Computed values

zinc-blende SiGe(110) surface, H-passivated thin film, t = 5.9 Å by WC → E_vac − E_CBM 3.0 eV
wurtzite MgTe(10-10) surface (space group P6_3mc, hexagonal), thickness t = 15.8 Å by DFT (PBE) → E_vac − E_CBM 3.2 eV
GaS (space group R-3m, rhombohedral), 2D sheet, 3L by PBE0@PBE → E_vac − E_CBM 3.3 eV
NaLiH4N2(010) surface (space group Fdd2, orthorhombic), thickness t = 6.3 Å by HSEsol → E_vac − E_CBM 1.4 eV
GeSc2SeTe3(010) surface (space group Imm2, orthorhombic), thickness t = 8.6 Å by r2SCAN meta-GGA → E_vac − E_CBM 4.1 eV
zinc-blende HfC(110) surface (space group F-43m, cubic), thickness t = 8.8 Å by r2SCAN meta-GGA → E_vac − E_CBM 2.9 eV
SiHfO4(100) surface (space group P4/nbm, tetragonal), thickness t = 10.1 Å by revPBE → E_vac − E_CBM 3.2 eV
Ga2PSb (space group P3m1), (11-20) surface, 6.2 Å film by PBE+D3 → E_vac − E_CBM 4.6 eV
Mg4SSe3(11-20) surface (space group P-6m2, hexagonal), thickness t = 8.9 Å by HSE06@PBE → E_vac − E_CBM 2.9 eV
Pb5S4Se(010) surface (space group C2/m, monoclinic), thickness t = 4.3 Å by DFT (PBE) → E_vac − E_CBM 3.1 eV
Ge2NBr (space group Pmn2_1, orthorhombic), 2D sheet, 2L by rev-vdW-DF2 → E_vac − E_CBM 4.6 eV
phenacite-type Ge3N4(0001) surface, thickness t = 7.7 Å by DFT-LDA → E_vac − E_CBM 5.3 eV
cotunnite (PbCl2) (space group Pnma, orthorhombic), (010)-oriented surface, thickness t = 6.7 Å by DFT (PBEsol) → E_vac − E_CBM 4.5 eV
GeSb2Se2Te2 (space group R3m, rhombohedral), 2D sheet, 1L nanosheet by r2SCAN+rVV10 (remark: doubtful) → E_vac − E_CBM 5.1 eV
Sc2InAl3N6(10-10) surface (space group P31m, trigonal), thickness t = 4.9 Å by DFT (PBEsol) → E_vac − E_CBM 2.7 eV
ferroelectric NaNO2(100) surface, thickness t = 8.9 Å by DFT (PBE) → E_vac − E_CBM 3.2 eV